Compound & Symmetry & Case & Theory & Ionization energy [eV] \\
\hline
1T-HfS2 & P-3m1 & (0001) surface & r2SCAN+rVV10 & 6.69 \\